[SOGGA11-X] Zn2CdHg2Se2Te3 (space group P1): computed electronic band gap = 2.38 eV
[rVV10] BiSAt (space group P2₁/m), neutral copper at an interstitial site, 24-atom host supercell: computed widest gap in the density of states around EF = 0.870 eV, computed HOMO-LUMO energy gap ΔEHL = 0.000 eV
[r2SCAN+rVV10] MoCoGa (110) (space group F4̄3m), 5.9 Å thick: workfunction = 4.52 eV
[BEEF-vdW] ScGaO₃ (space group R3), substitutional tin on the scandium site (site 1 of 2), site fraction 1/8: total spin magnetic moment of the cell = 0.999 μB, maximum local spin moment = 0.299 μB
[DD-RSH-CAM] Mg₃Cd₃S₂Se₄ (space group Cm), neutral sulfur-on-selenium antisite (site 2 of 4), 36-atom host supercell: computed widest gap in the density of states around EF = 3.421 eV, computed HOMO-LUMO energy gap ΔEHL = 3.421 eV
[r2SCAN] Hf2ZrTaSi2 (space group Fmm2), W substituting for Hf, 1 in 12: ΔE_sub = 1.24 eV
[HSE06] RhPt3Pd3 (space group R-3), (10-11) surface, 11.4 Å film: workfunction = 5.39 eV
[BEEF-vdW] Pd7Sn (space group Fm-3m), Sb substituting for Sn, 1 in 4: electronic density of states near the Fermi level (within about 0.4 eV) = 1.192 states/eV per atom
[TM] c-Hf₃N₄, substitutional palladium on the hafnium site, site fraction 1/12 (remark: doubtful: it includes the strain energy of another functional's geometry): ΔE_sub = 7.92 eV
[BEEF-vdW] Y₄ZnGa₃ (100) (space group Imm2), 6.0 Å thick: computed electronic band gap = 0.00 eV
[PET-MAD-S 1.6 (machine-learned potential)] Mg4Ag3 (space group R-3), neutral Mg-on-Ag antisite, 28-atom cell, Ag-rich: E_f = 0.85 eV
[PET-OMAD-S (machine-learned potential)] MgZn₂O₃ (space group C222₁): volume = 11.8 Å³/atom